Calculated properties

* beryllium mercury sulfide BeHg3S4 (P-43m): HSE06 hybrid DFT formation energy -0.44 eV/atom
* cesium barium fluoride Cs2BaF4 (I4/mmm): HSE06 hybrid DFT (remark: doubtful: it includes the strain energy of another functional's geometry) formation energy -3.24 eV/atom
* AlGa6N2P5 (Cm): r2SCAN meta-GGA formation energy -0.47 eV/atom
* ZrSn3S5Te3 (P3m1): rev-vdW-DF2 formation energy -0.56 eV/atom